First-principles data

With G₀W₀@r2SCAN (with r2SCAN's spin-orbit coupling added), we obtain for HfZrO4 (P-4m2) a calculated lowest direct G₀W₀ quasiparticle gap including SOC of 6.48 eV and a calculated direct QP gap minus fundamental QP gap (G_0W_0, SOC included) of 0.08 eV.
Calculations on CsCu2VTe4 (C2) (temperature: 300) with Boltzmann equation in r2SCAN+rVV10 yield a mean κ_lat at room temperature obtained by solving the phonon Boltzmann equation with r2SCAN force constants of 0.67 W m⁻¹ K⁻¹, a lowest directional κL at room temperature (r2SCAN, phonon BTE) of 0.37 W m⁻¹ K⁻¹, a ratio of maximum to minimum directional lattice thermal conductivity at room temperature from the Boltzmann transport equation with the r2SCAN functional of 2.74, an average phonon broadening relative to mode frequency at room temperature from the BTE with the r2SCAN functional of 1.71 % and a wave-like tunneling fraction of the lattice thermal conductivity at room temperature from the Boltzmann transport equation with r2SCAN of 10.74 %.
Calculations on orthorhombic YNiBeB (No. 19) with r2SCAN yield a cell volume per atom of 12.6 Å3/atom.
Calculations on K3AgAu3 (Cmcm) with r2SCAN+rVV10 yield a formation energy from the elements of -0.23 eV atom⁻¹.
Calculations on monoclinic Mg₂AuAlO₄ (No. 10) with r2SCAN with independent particles and HSE06's gap, at long wavelengths yield a zero-frequency birefringence at the independent-particle level of 0.297 and a zero-frequency IPA refractive index n(0) of 2.20.
Calculations on orthorhombic Cd₂SiO₄ (No. 70) with HSE06 yield a density of states effective mass for electrons mde with the HSE06 hybrid functional of 0.33 mₑ, an electron complexity factor (HSE06) of 1, a smallest principal electron effective mass (HSE06) of 0.29 mₑ, a largest principal electron effective mass (HSE06) of 0.36 mₑ, an assured Fermi surface complexity factor for electrons from HSE06 of 1 and an assured m*_DOS,e (HSE06) of 0.33 mₑ.
With HSE06, we obtain for alpha-Mg₃Sb₂ a calculated energy gap of 0.61 eV. Experimentally, it has a band gap of 0.82 eV (hexagonal).
Calculations on orthorhombic K₂LaMoO₅ (No. 62) with r2SCAN yield a highest magnetic moment on any atom of 0.40 μ_B, a net magnetization of 0.00 T and a min(E_non-FM) − EFM of -14 meV per magnetic atom.